Computed values

strontium ruthenium germanide SrRu2Ge2 in Fddd / r²SCAN / solar energy absorption of an opaque layer: 53 % / luminous transmittance of a 10 nm thick film: 31 % / bandwidth of hyperbolic dispersion: 0.00 eV / absorptive part ε2 of the interband dielectric function averaged from 800 to 2500 nm: 23
silver osmium chloride AgOsCl6 in P42/m / r²SCAN / magnitude of the spin contribution to the osmium magnetic moment in the presence of SOC: 1.49 Bohr magnetons
intermetallic AgIn4Sn4 in I-42m / r²SCAN / Ag 4d projected DOS at the Fermi level (states/eV per Ag atom): 0.066 / In 5s projected DOS at the Fermi level (states/eV per In atom): 0.087 / In 5p projected DOS at the Fermi level (states/eV per In atom): 0.35 / Sn 5s projected DOS at the Fermi level (states/eV per Sn atom): 0.055 / Sn 5p projected DOS at the Fermi level (states/eV per Sn atom): 0.58
Fe3Te3O9(TeO3) in P21/c / r²SCAN+U / mean atomic volume: 14 Å³ per atom
cesium palladium chloride CsPd2Cl8 in P2/m / r²SCAN+rVV10 / reflection dip wavelength λ_dip: 410 nm / reflectivity at the dip: 21 %
Rb2BO2(OH) in Pnma / r²SCAN / me* (DOS): 0.50 mₑ / effective density of states in the conduction band at 300 K: 9e+18 cm^-3 / gap to the next-higher conduction band: 0.88 eV / hole eff. mass: 6.0 mₑ / hole density-of-states effective mass: 14 mₑ / effective density of states for holes at T = 300 K: 1.3e+21 cm^-3
Ti2Mn2RhIrGa2 in P-4m2 / r²SCAN / n(Ir 5d) per atom summed over filled states: 8.0 / Ir 5d-band center vs. VBM (occupied states): -3.46 eV / n(Ga 4s) per atom summed over filled states: 1.2 / Ga 4s-band center vs. VBM (occupied states): -7.70 eV / n(Ga 4p) per atom summed over filled states: 2.8 / Ga 4p-band center vs. VBM (occupied states): -3.62 eV
YZr2Zn9 in R-3m / r²SCAN / bulk elastic modulus: 103 GPa
intermetallic YMgRh2 in P4/mmm / r²SCAN / Drude plasma energy ħΩ_p: 5.11 eV / rms Fermi velocity ⟨v_F²⟩^(1/2): 7.12 ×10⁵ m/s / interconnect figure of merit ρλ: 14.0 ×10⁻¹⁶ Ω m² / ωp,min: 4.54 eV / highest plasma frequency ωp in any direction: 5.38 eV / resistivity–mean free path product along the best axis: 13.2 ×10⁻¹⁶ Ω m²
intermetallic WPd3Pt4 in I4/mmm / r²SCAN / electronic density of states N(EF) with SO coupling: 0.61 per eV per atom
intermetallic Ba2AuAl3 in Fmmm / r²SCAN / shortest Au–Al bond length: 2.57 Å / shortest Ba–Au bond length: 3.60 Å / shortest Ba–Al bond length: 3.62 Å
intermetallic LaYSc4 in Cmcm / r²SCAN / shear modulus μ: 30.5 GPa / Young modulus: 74.2 GPa / negative ratio of transverse to axial strain: 0.22 / theoretical density: 4.02 g/cm^3 / B: 43.5 GPa / universal anisotropic index: 0.68